Q: What does PBEsol give for an orthorhombic AlBiO<sub>3</sub>(001) slab in Pcca, orthorhombic (t<sub>film</sub> = 14.7 Å)?
A: The electron affinity is 4.00 eV.

Task: estimate the r2SCAN+SOC result for a neutral Si antisite on the Sn site (site 4 of 4) in trigonal GeSi<sub>3</sub>Sn<sub>2</sub> in P3m1, trigonal (calculated in a cell of 36 atoms).
Answer: density of states within about 0.4 eV of the Fermi level 0.164 states/eV per atom